First-principles data

PdBe2 in P63/mmc, spin-orbit: if heavy
functional: r2SCAN with the coupling to phonons
linear specific heat coefficient γel (r2SCAN, incl. any SOC correction): 2.61 mJ/(mol K²)

In2GaS4 in Fd-3m, spin-orbit: if heavy
functional: r2SCAN with the coupling to phonons
linear specific heat coefficient γel (r2SCAN, incl. any SOC correction): 7.32 mJ/(mol K²)

Zr2Tc2C3 in C2/m, spin-orbit: if heavy
functional: r2SCAN with the coupling to phonons
linear specific heat coefficient γel (r2SCAN, incl. any SOC correction): 5.64 mJ/(mol K²)

Zr5Zn2 in I4/mmm, spin-orbit: if heavy
functional: r2SCAN with the coupling to phonons
linear specific heat coefficient γel (r2SCAN, incl. any SOC correction): 30.11 mJ/(mol K²)

AlB2 in I41/amd
functional: r2SCAN with the coupling to phonons
linear specific heat coefficient γel (r2SCAN, incl. any SOC correction): 1.34 mJ/(mol K²)

LiCoB4 in Cmmm, spin-orbit: if heavy
functional: r2SCAN with the coupling to phonons
linear specific heat coefficient γel (r2SCAN, incl. any SOC correction): 5.02 mJ/(mol K²)

Nb2MoSe in P4/nmm, spin-orbit: if heavy
functional: r2SCAN with the coupling to phonons
linear specific heat coefficient γel (r2SCAN, incl. any SOC correction): 16.28 mJ/(mol K²)

Li2Pd2H5 in P4/mmm, spin-orbit: if heavy
functional: r2SCAN with the coupling to phonons
linear specific heat coefficient γel (r2SCAN, incl. any SOC correction): 3.38 mJ/(mol K²)

InMoSe2 in P63/mmc, spin-orbit: if heavy
functional: r2SCAN with the coupling to phonons
linear specific heat coefficient γel (r2SCAN, incl. any SOC correction): 8.54 mJ/(mol K²)

Nb2SiC in P63/mmc, spin-orbit: if heavy
functional: r2SCAN with the coupling to phonons
linear specific heat coefficient γel (r2SCAN, incl. any SOC correction): 3.78 mJ/(mol K²)

epsilon-Ni3N
functional: r2SCAN with the coupling to phonons
linear specific heat coefficient γel (r2SCAN, incl. any SOC correction): 7.23 mJ/(mol K²)

ScAl4Ti5N10 in P3m1, spin-orbit: if heavy
functional: r2SCAN with the coupling to phonons
linear specific heat coefficient γel (r2SCAN, incl. any SOC correction): 18.09 mJ/(mol K²)